First-principles data

VO2F·H2O (001) (P21, no. 4); r²SCAN+rVV10; surface energy γ 0.22 J/m^2
MoBe2 (P63/mmc), (10-12) surface; r2SCAN; surface energy γ 3.35 J/m^2
HfMn6Sn6 (20-21) (P6/mmm, no. 191); r2SCAN; surface energy γ 1.00 J/m^2
Sc2WAl3 (210) (P4332, no. 212); r2SCAN; surface energy γ 1.70 J/m^2